Q: What does r²SCAN give for AlGaLa in C2/m?
A: The ratio of absorption cross-section to particle volume for a small sphere suspended in water at wavelengths of 400 to 700 nm is 12 μm²/μm³ and the ratio of absorption cross-section to particle volume for a small sphere suspended in water at wavelengths of 700 to 1350 nm is 4.5 μm²/μm³.

Q: What does r²SCAN give for FeMnV<sub>6</sub> in P4/mmm?
A: The imaginary part of the dielectric constant due to interband transitions at 3 eV is 22 and the imaginary part of the dielectric constant due to interband transitions at 5 eV is 9.3.

Q: What does r²SCAN give for Ru<sub>2</sub>BaAsP in I4mm?
A: The second-order elastic constant C<sub>11</sub> is 190 GPa, the second-order elastic constant C<sub>12</sub> is 83.1 GPa, the second-order elastic constant C<sub>13</sub> is 58.7 GPa, the second-order elastic constant C<sub>33</sub> is 97.9 GPa, the second-order elastic constant C<sub>44</sub> is 33.2 GPa and the second-order elastic constant C<sub>66</sub> is 98.3 GPa.

Task: estimate the r2SCAN+rVV10 shifted to the HSE06 gap result for C<sub>15</sub>H<sub>23</sub>NO in C2.
Answer: static refractive index n(0) 1.64, electronic dielectric constant 2.70, refractive index at 589 nm 1.67, long-wavelength birefringence 0.113, Δn(589 nm) 0.126 and V-number 38

Task: estimate the r²SCAN result for Al<sub>2</sub>AgPd in P4/mmm.
Answer: unscreened Drude plasma energy 7.46 eV, lowest plasmon frequency 16.28 eV, −Re(ε)/Im(ε) at a wavelength of 633 nm 0.03, solar absorptivity of the opaque material 34 %, luminous transmittance T<sub>lum</sub> for a 10 nm thin film 23 % and spectral extent of optical hyperbolicity 0.00 eV

Q: What does r²SCAN give for PbPd<sub>2</sub>Ho<sub>2</sub> in P4/mbm?
A: The density of states at the Fermi energy is 0.53 per eV per atom.

Task: estimate the r²SCAN result for Ti2AgAl in P4/mmm.
Answer: imaginary part of the dielectric constant due to interband transitions at 3 eV 12 and imaginary part of the dielectric constant due to interband transitions at 5 eV 7.8

Task: estimate the r²SCAN result for Al<sub>10</sub>Pd<sub>2</sub>Sr in Cmcm.
Answer: lightness in the CIE L*a*b* color space 86, CIELAB a* (+ red, − green) 1, CIELAB b* (+ yellow, − blue) 0.00 and CIELAB chroma 1

Task: estimate the r²SCAN result for PtPd<sub>2</sub>Ca<sub>3</sub> in Cmmm.
Answer: second-order elastic constant C<sub>44</sub> 30.3 GPa, second-order elastic constant C<sub>55</sub> 30.3 GPa and second-order elastic constant C<sub>66</sub> 19.1 GPa

Task: estimate the r2SCAN+rVV10 result for Rb<sub>2</sub>Te<sub>3</sub> in Immm.
Answer: conduction-band effective mass 0.25 mₑ

Task: estimate the r2SCAN+rVV10 result for La2PtS in R-3m.
Answer: intensity reflection coefficient at 450 nm 23 %, intensity reflection coefficient at 550 nm 15 %, intensity reflection coefficient at 633 nm 24 % and intensity reflection coefficient at 650 nm 32 %

Q: What does r²SCAN give for Ca3Ir2In3 in Pnma?
A: The first-neighbor distance r(Ir–In) is 2.65 Å, the first-neighbor distance r(Ca–Ir) is 3.04 Å and the first-neighbor distance r(Ca–In) is 3.13 Å.

Task: estimate the r²SCAN result for In<sub>3</sub>RhTi<sub>12</sub> in P4/mmm.
Answer: V/N 17.9 A^3/atom

Task: estimate the HSE result for PaEuBa<sub>2</sub>O<sub>6</sub> in P2<sub>1</sub>/c.
Answer: computed bandgap energy 3.45 eV

Task: estimate the r²SCAN result for Ga<sub>4</sub>Ti<sub>2</sub>Zr in I4/mmm.
Answer: computed bandgap energy 0.00 eV

Task: estimate the r²SCAN result for Au<sub>3</sub>Mg<sub>9</sub>Ba in C2/m.
Answer: ratio of absorption cross-section to particle volume for a small sphere suspended in water at wavelengths of 400 to 700 nm 17 μm²/μm³ and ratio of absorption cross-section to particle volume for a small sphere suspended in water at wavelengths of 700 to 1350 nm 3.3 μm²/μm³

Task: estimate the r2SCAN+U result for YbUB<sub>2</sub>O<sub>6</sub> in R-3.
Answer: first-neighbor distance r(B–O) 1.38 Å, first-neighbor distance r(Yb–O) 2.31 Å and first-neighbor distance r(U–O) 2.36 Å

Task: estimate the r2SCAN+U shifted to the HSE06 gap result for Sr2FeNbO6 in I4/m.
Answer: direct absorption edge (α = 1 μm⁻¹) 3.64 eV, computed blueshift of the absorption onset from the bandgap 0.09 eV, direct absorption edge (α = 10 μm⁻¹) 4.16 eV, α at 589 nm (direct transitions only) 0.00 per μm and ideal solar conversion efficiency of a 0.5 micron thick PV cell without phonon-assisted absorption 0.8 %

Q: What does r2SCAN shifted to the HSE06 gap give for Mg<sub>3</sub>SeO<sub>6</sub> in R-3?
A: The static refractive index n(0) is 1.77, the electronic dielectric constant is 3.12, the refractive index at 589 nm is 1.79, the long-wavelength birefringence is 0.008, the Δn(589 nm) is 0.009 and the V-number is 48.

Q: What does r²SCAN give for Pd<sub>2</sub>Ni<sub>5</sub>Cr in I4/mmm?
A: The first-neighbor distance r(Cr–Ni) is 2.48 Å, the shortest Ni–Ni distance is 2.48 Å and the shortest Pd–Pd distance is 2.58 Å.

Task: estimate the r²SCAN result for Cd<sub>3</sub>YCs<sub>2</sub>F<sub>12</sub> in R-3m.
Answer: unscreened Drude plasma energy 1.12 eV, lowest bare plasma energy over all polarisations 0.15 eV, lowest plasmon frequency 1.09 eV, transparency bandwidth above the plasmon resonance 0.52 eV, solar absorptivity of the opaque material 88 % and luminous transmittance T<sub>lum</sub> for a 10 nm thin film 96 %

Q: What does r2SCAN+U shifted to the HSE06 gap give for W<sub>2</sub>AlNiO<sub>8</sub> in P1?
A: The RI at 589 nm (vibration direction 36° from b) is 2.21, the RI at 589 nm (vibration direction 36° from a) is 2.39 and the principal refractive index at 589 nm (axis nearly normal to the ab plane) is 2.46.

Q: What does r2SCAN+rVV10 give for NaSe<sub>2</sub> in I-42d?
A: The ratio of bulk to shear moduli (K/G) is 2.37, the longitudinal wave velocity is 3.04 km/s, the transverse speed of sound is 1.58 km/s, the average speed of sound is 1.77 km/s, the Debye temperature T<sub>D</sub> is 178 K and the minimum lattice thermal conductivity is 0.40 W/(m·K).

Q: What does r2SCAN+rVV10 give for NiAsTe<sub>4</sub> in P2/m?
A: The absolute value of the nuclear quadrupole coupling constant of arsenic is 30.9 MHz and the highest ν<sub>NQR</sub>(As) is 15.5 MHz.

Task: estimate the r²SCAN result for Ni3B in Cmcm.
Answer: imaginary part of the dielectric constant due to interband transitions at 0.5 eV 93, imaginary part of the dielectric constant due to interband transitions at 0.75 eV 65, imaginary part of the dielectric constant due to interband transitions at 1 eV 46, imaginary part of the dielectric constant due to interband transitions at 1.25 eV 32, imaginary part of the dielectric constant due to interband transitions at 1.5 eV 23 and imaginary part of the dielectric constant due to interband transitions at 2 eV 14

Task: estimate the r²SCAN result for CuAgLa<sub>2</sub>O<sub>2</sub>Te<sub>2</sub> in P-4m2.
Answer: effective mass of holes in the a–b plane 0.41 mₑ and effective mass of holes in the c direction 1.8 mₑ

Q: What does r2SCAN+U shifted to the HSE06 gap give for MnKRbF<sub>6</sub> in F-43m?
A: The direct absorption edge (α = 10 μm⁻¹) is 6.63 eV, the α at 589 nm (direct transitions only) is 0.00 per μm and the ideal solar conversion efficiency of a 0.5 micron thick PV cell without phonon-assisted absorption is 0.0 %.

Task: estimate the r2SCAN+rVV10 result for AuAlBr5 in C2/c.
Answer: lightness in the CIE L*a*b* color space 38, CIELAB a* (+ red, − green) 13, CIELAB b* (+ yellow, − blue) -3 and CIELAB chroma 14

Task: estimate the r²SCAN result for GdTc2P2 in I4/mmm.
Answer: net spin moment 1.42 μB/atom

Q: What does GW (G0W0 from r2SCAN) give for Ba2SrSi6O12N2 in P-3?
A: The computed bandgap energy is 7.55 eV.

Task: estimate the r²SCAN result for Ni<sub>2</sub>La<sub>2</sub>Ge<sub>2</sub>C in C2/m.
Answer: V/N 18.7 A^3/atom

Task: estimate the r²SCAN result for InTa<sub>3</sub>C<sub>2</sub> in P6<sub>3</sub>/mmc.
Answer: orbital-resolved DOS at E<sub>F</sub> for Ta 5d (eV⁻¹ per Ta atom) 0.17, orbital-resolved DOS at E<sub>F</sub> for In 5s (eV⁻¹ per In atom) 0.004, orbital-resolved DOS at E<sub>F</sub> for In 5p (eV⁻¹ per In atom) 0.028 and orbital-resolved DOS at E<sub>F</sub> for C 2p (eV⁻¹ per C atom) 0.033